{"formula": "the reaction Ti(CH3)Cl3* + H* → Ti(CH3)Cl2* + HCl* on Al-terminated Al3Ti(110) precovered with 17.1 H per nm²", "case": "1.4 nm² cell", "xc": "rev-vdW-DF2", "remark": "the barrier may be too high, as the path starts above the reactants' lowest state; the surface itself rearranges; the layer rearranges into a higher form than its reference, and a lower one may exist; the search may have missed a lower arrangement of the layer; a lower path, on which other bonds change too, may exist", "Ti-Cl distance in the transition state (breaking bond) [Å]": 3.83, "Cl-H distance in the transition state (forming bond) [Å]": 1.35, "magnitude of the transition state's imaginary frequency (rigid slab) [cm-1]": 21, "net Bader charge on the adsorbate in the transition state [e]": -1.23, "zero-point correction to the forward barrier [eV]": 0.01}